Calculated properties

We ran DFT (LDA) on Pt₃Cr₂ (I4/mmm) and found that its DOS near EF (about ±0.2 eV) is 1.040 states/eV per atom and its maximum local spin moment is 0.000 μB.